formula	system	theory	remark	quadrupolar coupling constant CQ for nitrogen-14 [MHz]
2H-aluminum nitride	gallium-hafnium pair (GaAl–HfAl), charge 0, spin 1/2, about C1 symmetry, nucleus: N with 4 Al at 1.87 to 1.90 Å, 3.56 Å from the atom with the most spin	DD-PBE0 on HSE06 geometries	the sign means little, as η is near 1	0.15